Calculated properties

Q: What does mBJ give for monoclinic Sn₃S₄Se₂ (space group C2/m, #12) (C2/m-type order, 39% pairs of dissimilar atoms) (remark: doubtful: the k-points may have missed a band edge, or a crossing of bands)?
A: The computed direct gap Eg,dir is 1.733 eV.

Task: estimate the r2SCAN0 result for anatase TiO2 (space group I41/amd) (+1.5% biaxial strain in the (001) plane).
Answer: computed direct gap Eg,dir 4.968 eV
As measured, unstrained TiO2 (anatase, I41/amd) has a smallest direct gap of 3.5 eV.